Computed values

formation of SiClF2* and an adsorbed fluorine atom from SiClF3* on silicon-terminated C49-type TiSi2(021) (Miller indices for a < c < b)
functional: rev-vdW-DF2
remark: DFT didn't follow the whole path
F-Si bond length in the transition state (breaking bond): 1.71 Å
TS imaginary mode frequency with a frozen slab (absolute value): 49 cm⁻¹
net charge on the adsorbate at the saddle point (Bader partitioning): -0.40 e
E_ZPE(TS) − E_ZPE(IS): -0.04 eV